Calculated properties

Ru2NbAl (Fm-3m) by PBEsol, fully quasi-harmonic -> full-QHA αV/3 at 300 K (PBEsol) 6.4 ×10⁻⁶ K⁻¹
L12 LiAl3 by PBEsol, fully quasi-harmonic -> full-QHA αV/3 at 300 K (PBEsol) 20.5 ×10⁻⁶ K⁻¹